DFT results

PBEsol gives beta-LiAl in Fd-3m (+1.5% uniaxial strain along [111]) (remark: doubtful) a free-carrier plasma energy in the ab plane of 2.795 eV. AM05 gives fcc Ca (+2% biaxial strain in the (111) plane, other dimensions held) (remark: doubtful) a free-carrier plasma energy in the ab plane of 4.168 eV.